Crystal, Case, Method, Remark, Mean harmonic wavenumber weighted by IR intensity [cm⁻¹]
OH-terminated α-cristobalite SiO2(101) with 4.9 single Si-OH groups per nm², "band of the bend of CH bonded to two C and Hf (mixed with the C-C stretch of CH bonded to two C and Hf; the 3rd highest in wavenumber of 5 such; 8 modes per cell) at the reacting site after the step O-Hf(C5H5)2Cl* + H2O → O-Hf(C5H5)2(OH)* + HCl (earlier: HfCp2Cl2 binds at O-H and loses Cl as HCl), 1.6 nm² cell", DFT (PBEsol), such values missed their lab check in r2SCAN+rVV10; another conformer than in r2SCAN+rVV10; the product may have lower forms, 1043